Calculated properties

Within transition-state theory on rev-vdW-DF2//r²SCAN+rVV10, the reaction [C2H3O2]* + Ru(dmpd)2 → dmpd* + [C2H3O2]Ru(dmpd) (Ru(dmpd)2 = bis(2,4-dimethylpentadienyl)ruthenium) at a full inhibitor layer of acetic acid (bound by AcOH + OH* → C2H3O2* + H2O; 3.4 per nm²) on a-SiO<sub>2</sub> with an OH site density of 4.1 sites/nm² (1.45 nm² cell, gas at 10 Pa) (remark: not checked against measurements; a higher saddle may lie on the way; from a constrained structure, not a true saddle; one patch of a glass that a learned potential made; the slab has a lower form; with estimated vibrations) is found to have a log10 of the rate constant of the reaction from the adsorbed state in s⁻¹ (250 °C) of -21.7.

Interstitial Fe in 3C-SiC (F-43m) (neutral, 2 unpaired electrons, 1e20 defects/cm³) was studied in HSE06 (partly with r²SCAN force constants) + T-matrix and Boltzmann transport (remark: the same calculation in r2SCAN missed its lab check; leaves out scattering by the defect's spin or reorientation; from a small supercell, whose images affect the defect strongly), where its mean phonon-defect scattering rate from the force-constant change alone (2 THz) equals 0.24 ns⁻¹, its mean phonon-defect scattering rate from the force-constant change alone (3 THz) equals 1.5 ns⁻¹, its mean phonon-defect scattering rate from the force-constant change alone (4 THz) equals 6.7 ns⁻¹, its mean phonon-defect scattering rate from the force-constant change alone (6 THz) equals 94 ns⁻¹, its mean phonon-defect scattering rate from the force-constant change alone (8 THz) equals 120 ns⁻¹ and its mean phonon-defect scattering rate from the force-constant change alone (12 THz) equals 120 ns⁻¹.

the gas-phase ion-pair formation e⁻ + Ni(dmap)2 → Ni(dmap)⁻ + dmap⁺ (rearranged) + e⁻ (dmap: 1-dimethylamino-2-propoxo) was studied in B2GP-PLYP-D3(BJ)//ωB97X-D3(BJ) (remark: not checked against measurements; a ground state's spin is unsure; an electronic state is unsure), where its thermochemical threshold energy at 0 K equals 9.50 eV.

Within r²SCAN, a Zn atom (bonded to 4 O; 2.77 Å from the defect) at an O vacancy holding one H (charge -1; as H on metal; the missing O was bonded to 1 Ga and 3 Zn; nearest metals Ga at 1.6 Å, Zn at 1.6 Å, Ga at 2.0 Å, Ga at 3.2 Å and Ga at 3.3 Å) in amorphous InGaZnO_x (In/Ga/Zn molar ratio 1/3/2) (remark: not checked against measurements; a learned potential made the glass; it may ionize in a larger cell; metals trap two of the electrons, and in HSE06 such forms are almost never as stable as charge +1; without the cell's charged background, about 0.2 eV higher per unit of positive charge; with the core hole its sign may differ) is found to have an initial-state Zn 1s binding-energy shift (relative to its element's mean in the defect-free film) of 0.56 eV and an initial-state Zn 1s binding-energy shift (relative to the same atom without the defect) of 0.02 eV.

interstitial H in amorphous In-Ga-Zn-O with an In:Ga:Zn atomic ratio of 3:1:2 was studied in DD-PBE0 (remark: a learned potential made the glass; leaves out levels buried in the valence band), where its standard deviation over sites of the filled Kohn-Sham level of H (charge -1) equals 0.20 eV.

the H⁻ + SnH<sub>2</sub>(SH)⁺ ion-pair channel of gas-phase SnH<sub>3</sub>(SH) under electron impact was studied in CCSD(T)//ωB97X-D3(BJ) (remark: not checked against measurements), where its thermochemical threshold energy at 0 K equals 9.69 eV.

Within ωB97M-V/SMD//B3LYP-D4, the second transition state in the aqueous cleavage of the Si-O bond of Si(OSiH3)3-OH (a cluster model of SiO2) by two HF (3 further explicit waters, etchant at 1 mol/L, its parts already together, associative path; at this point: 2 H transfers) is found to have a Si-O Wiberg bond order (bond to the leaving group) of 0.64, an intrinsic atomic orbital charge on the central Si of 1.90 e and an intrinsic atomic orbital charge on the leaving O of -0.81 e.

A Zn atom (bonded to 5 O at 1.89 to 2.29 Å) in amorphous InGaZnO_x (In/Ga/Zn molar ratio 2/2/1) (defect-free, quenched sample 4) was studied in LAK on r²SCAN geometries (remark: such values missed their lab check; a learned potential made the glass; the sign means little, as η is near 1), where its quadrupole coupling C_Q of ⁶⁷Zn equals 24.0 MHz.

Fe<sub>Ga</sub> in α-Ga<sub>2</sub>O<sub>3</sub> (#167) (neutral, 5 unpaired electrons, 1e20 defects/cm³, averaged over directions) was studied in HSE06 (partly with r²SCAN force constants) + T-matrix and Boltzmann transport (remark: the same calculation in r2SCAN missed its lab check; leaves out scattering by the defect's spin or reorientation), where its lattice thermal conductivity at 200 K equals 24.8 W/(m K), its lattice thermal conductivity at 400 K equals 10.5 W/(m K) and its lattice thermal conductivity at 600 K equals 6.87 W/(m K).

the reaction N2* → 2 N* on Ir(111) precovered with 3.9 NH per nm² (1.03 nm² cell) was studied in r²SCAN+rVV10//rev-vdW-DF2 (remark: the same calculation in rev-vdW-DF2 missed its lab check on clean surfaces' barriers; the layer rearranges into a lower form than its reference; the barrier may be far too high, as the path may not begin at the reactant's lowest pose; counts from the reactant's rearranged layer; the top may be too high, as its layer is in a higher form than the reactant's; the search may have missed a lower arrangement of the layer), where its activation barrier from the adsorbed reactant equals 3.04 eV and its reverse activation barrier from the separately adsorbed products equals 2.67 eV.

Within r²SCAN, antipolar orthorhombic Pbca HfO<sub>2</sub> with a tin cation fraction of 3.12% (stress-free, one quasi-random Hf31SnO64 cell) (remark: not checked against measurements) is found to have an energy relative to the polar Pca21 phase of -15.1 meV per formula unit.

The reaction Si-CH3 + NH3 → Si-NH2 + CH4 of one molecule with one Si-CH3 bond in Si<sub>40</sub>C<sub>44</sub>H<sub>60</sub> model of a-SiC:H at 42 at% H (at one 1.87 Å bond picked for a low transition state, with the attacked Si bonded to 1 H and 3 C, and the leaving C to 3 H and 1 Si at angles of 107°, 112° and 114° to the bond, with the molecule beside it, before it reacts) was studied in r²SCAN+rVV10 (remark: the glass is a bond-switching model), where its Bader charge of the attacked Si equals 2.70 e, its Bader charge of the leaving C equals -0.71 e, its Bader charge of the molecule's N equals -1.17 e and its Bader charge of the transferred H equals 0.38 e.

Ru<sub>Ge</sub> in alpha-GeSe (#62) was studied in r²SCAN+rVV10 with HSE06 band edges (remark: a charge may not be stable), where its zero phonon line (hole capture at charge -1) equals 0.89 eV, its relaxation energy (hole capture at charge -1) equals 0.40 eV, its mean phonon energy (hole capture at charge -1) equals 13 meV, its lower bound on the Huang Rhys factor (hole capture at charge -1) equals 30.8, its classical barrier to nonradiative capture (hole capture at charge -1) equals 0.15 eV and its emission width at 300 K (hole capture at charge -1) equals 0.34 eV.

the gas-phase dissociative electron attachment e⁻ + APTES → CH3CH2OSi(CH2CH2)(OCH2CH3)2 + CH2NH2⁻ (parent molecule: (3-aminopropyl)triethoxysilane) was studied in PBE0-D3(BJ)//ωB97X-D3(BJ) (remark: not checked against measurements), where its thermochemical threshold energy at 0 K equals 3.94 eV.

the gas-phase dissociative electron attachment e⁻ + IrCp(CO)(py) → Ir(CO)(py)⁻ + Cp (py: pyridine) was studied in B2GP-PLYP-D3(BJ)//ωB97X-D3(BJ) (remark: not checked against measurements; a ground state's spin is unsure), where its thermochemical threshold energy at 0 K equals 2.54 eV.

an O vacancy with added H near the interface of amorphous HfO2 on amorphous In3GaZn2O8 (0.1 Å into the amorphous HfO2 from interface 1) was studied in HSE (remark: one site in one model; the passivant doesn't stay bonded at the defect), where its net spin moment (charge state +3) equals 0.00 μB, its length of the H atom's shortest bond, to O (charge state +3) equals 0.962 Å and its intrinsic atomic orbital (IAO) charge of the H atom (charge state +3) equals 0.38 e.